Calculated properties

We ran r2SCAN meta-GGA on a Mg–Si defect pair (Mg_{Ga}–Si_{Ga}) in hexagonal gallium nitride (charge 0, C1 symmetry, local vibrational mode: the 4th highest of 9, mainly a stretch of N-Si) (remark: may lie within the host's longitudinal optical band) and found that its normalized kinetic energy distribution (KED) weight in the mode for a neighboring N atom 1.79 Å away from the defect's Si is 0.45 and its fraction of the mode's kinetic energy localized on the defect's Si atom is 0.17. We ran DFT (PBEsol) on rutile TiO2 with 1 Zn for Ti and 2 interstitial H in 16 formula units (lowest arrangement found, stress-free, space group P1, the ideal rutile cell's axes a ≤ b) (remark: the same calculation in r2SCAN+rVV10 missed its lab check; the rutile cell can't hold a distortion that may lower it; functionals disagree on whether it's polar; the cell is polar, so this may be a frozen ferroelectric's response; undoped rutile TiO2 comes out much too soft) and found that its soft-mode frequency (E ∥ a) is 58 cm^-1, its b-axis soft-mode frequency is 58 cm^-1, its wavenumber of the soft transverse optical phonon polarised along c is 37 cm^-1, its soft-mode fraction of the ionic dielectric constant along a is 0.11, its relative weight of the soft mode in the phonon part of the permittivity (E ∥ b) is 0.39 and its fractional soft-mode contribution to ε_ion along c is 0.62. When F on O's site in amorphous Ga-Zn oxide (Ga:Zn = 1:2) (at an O site originally bonded to Zn at 1.95 Å, Zn at 1.97 Å, Zn at 2.00 Å, Zn at 2.02 Å) is calculated with HSE06 (relaxed in HSE06) (remark: a learned potential made the glass; not checked against measurements; one site in one model; one of its charges may have a lower form; includes a lasting rearrangement of the glass), the Ec − ε(+1/−1) is -0.97 eV. When the reaction Ir(EtCp)(chd)(g) + 9/2 CH3OH(g) → Ir(s) + 13/2 C2H4(g) + 9/2 HCHO(g) (chd: 1,3-cyclohexadiene) is calculated with optB88-vdW//rev-vdW-DF2 (remark: this method missed its lab check, putting depositions too far uphill), the reaction energy from total electronic energies is 5.86 eV, the reaction Gibbs energy at 200 °C with all gaseous species at partial pressures of 1 bar is 0.68 eV, the reaction Gibbs energy at 300 °C with all gaseous species at partial pressures of 1 bar is -0.23 eV and the reaction Gibbs energy at 400 °C with all gaseous species at partial pressures of 1 bar is -1.14 eV. When the dissociation of SiCl4* into SiCl3* and Cl* on the Si-terminated (112) surface of tetragonal WSi2 precovered with 4.8 Cl atoms/nm² (periodic surface cell of 1.24 square nanometres) is calculated with r²SCAN+rVV10//rev-vdW-DF2 (remark: the same calculation in rev-vdW-DF2 missed its lab check on clean surfaces' barriers; the barrier may be too high, as the path starts above the reactants' lowest state; the surface itself rearranges; the layer rearranges into a higher form than its reference, and a lower one may exist), the activation energy from the adsorbed reactant is 1.86 eV and the energy of the activated complex relative to the reactant in the gas phase is 1.57 eV. We ran rev-vdW-DF2//r²SCAN+rVV10 on the reaction O-H* + CrO2Cl2 → O-CrO2Cl* + HCl (first ligand exchange) on hydroxylated α-cristobalite SiO2(101) with 4.9 single silanols per nm² (1.63 nm² simulation cell) (remark: r2SCAN+rVV10 missed its lab check on barriers) and found that its activation barrier from the adsorbed state is 0.70 eV, its ΔETS with reactants at infinite separation as reference is 0.34 eV, its reverse barrier from the adsorbed products is 0.49 eV and its energetic span δE, max(Ej − Ei) with state j after state i, desorption included is 0.70 eV. When C on Si's site near the interface of nitrided SiO2 on the polar faces of 4H-SiC (1.1 Å into the 4H-SiC from interface 2, the C face, (000-1), of 4H-SiC against nitrided SiO2, at a site bonded to 2 C + 2 N, Fermi level at the VBM of 4H-SiC, against graphite and Si) is calculated with r2SCAN meta-GGA (remark: one site in one model; its depth differs with its charge; not checked against measurements), the E_form(q = -4) is 15.27 eV. We ran binary-encounter-Bethe (BEB) theory on G0W0 levels//ωB97X-D3(BJ) on gaseous ScF (name: scandium monofluoride) (remark: not checked against measurements; spin-contaminated) and found that its electron-impact total ionization cross section (TICS) at 50 eV is 5.83 Å², its electron-impact total ionization cross section (TICS) at 70 eV is 5.99 Å², its electron-impact total ionization cross section (TICS) at 100 eV is 5.80 Å², its electron-impact total ionization cross section (TICS) at 200 eV is 4.69 Å², its electron-impact total ionization cross section (TICS) at 500 eV is 2.85 Å² and its electron-impact total ionization cross section (TICS) at 1000 eV is 1.76 Å². When BAs (F-43m) with Ge on 1.56% of the B sites (5.7×10²⁰ cm⁻³) (periodic array of neutral dopants, at the undoped r2SCAN lattice, no spin-orbit coupling) is calculated with HSE06 on r²SCAN geometries (remark: not checked against measurements), the v_doped/v_undoped (band velocity at the Fermi surface, supercell folding corrected) is 0.99, the unfolded spectral weight at the Fermi level is 76 %, the proportion of the band's wavefunction weight on Ge sites at E = EF is 6.8 % and the fraction of the band on the replaced host atom prior to doping, at the Fermi surface is 0.7 %. We ran CCSD(T)//ωB97X-D3(BJ) on the ligand-exchange pathway from HfF4 + BCl3 to HfClF3 + BCl2F in the gas phase (remark: not checked against measurements; its basis overbinds saddles with such heavy atoms, so the barrier is probably too low) and found that its singlet TS enthalpy at 298 K with respect to the isolated reactants (step 1 of 2) is -13.0 kJ/mol. We ran r2SCAN meta-GGA on Rh on the Hf site in HZO (HfZrO4) (space group Pc) (μ_tot(q = -4) = 1 μB, μ_tot(q = -5) = 0 μB, q = -5 in a metastable atomic configuration) (remark: it has rearranged away from the named sites; one charge is never the lowest (negative U); such values missed their lab check) and found that its energy released on relaxing charge state -4 from the equilibrium geometry of charge state -5 to its own is 1.08 eV, its SHR in charge state -4, from the geometry of charge state -5 is 38, its accepting-mode phonon energy ħΩ for charge state -4, along the -4/-5 configuration coordinate is 23 meV, its energy released on relaxing charge state -5 from the equilibrium geometry of charge state -4 to its own is 0.98 eV, its SHR in charge state -5, from the geometry of charge state -4 is 32 and its accepting-mode phonon energy ħΩ for charge state -5, along the -4/-5 configuration coordinate is 24 meV. We ran r2SCAN meta-GGA on a Ga atom (with a share of the trapped electrons; neighbours O at 1.93, 2.03, 2.03 and 2.07 Å; nearest metal Ga at 2.60 Å; 1.21 Å from the defect) at an O vacancy with one H 3.7 Å away (charge -1; as H on metal; the missing O was bonded to 1 In, 1 Ga and 2 Zn; the metals nearest to the vacant site are Ga at 1.2 Å, Ga at 1.7 Å, Ga at 2.8 Å, Zn at 3.0 Å and In at 3.3 Å) in amorphous phase of InGaZnO4 (3 K/ps quench) (remark: such values missed their lab check; a learned potential made the glass; it may ionize in a larger cell; metals trap two of the electrons, and in HSE06 such forms are almost never as stable as charge +1; the sign means little, as η is near 1) and found that its ⁷¹Ga C_Q is -12.4 MHz and its η (EFG) is 0.93.